Calculated properties

Calculations on wz-CdS (P6_3mc) with 2.78% Br substitution on the S sublattice, 5.5×10²⁰ cm⁻³ (periodic array of neutral dopants, at the undoped r2SCAN+rVV10 lattice, no spin-orbit coupling) with LAK on r2SCAN geometries (remark: not checked against measurements) yield a Fermi energy measured from the bottom of the conduction band in the dopant-free host with as many added electrons and a uniform neutralizing background of 0.887 eV.